Computed values

Calculations on Li replacing Al (8-fold site) in Al₃Pd₅ (Pbam, no. 55) (sublattice concentration 1/12) with r2SCAN+rVV10 yield an average DOS within approximately ±0.4 eV of the Fermi level of 0.281 states/eV per atom. Calculations on Ir₉FeV₂ (P4/mmm, no. 123) with BEEF-vdW (remark: not the ground state) yield an average DOS within approximately ±0.4 eV of the Fermi level of 0.771 states/eV per atom, a degree of spin polarisation around E_F of 4.06 % and a largest single-site spin moment (m_max) of 2.786 μB.